Calculated properties

We ran DFT-r2SCAN on Eu4Os6O19 [I23] and found that its Os-site Vzz is 19.6 ×10²¹ V/m², its ηQ(Os) is 0.46, its magnitude of CQ(Os) is 408 MHz and its highest pure quadrupole resonance frequency of osmium is 211 MHz.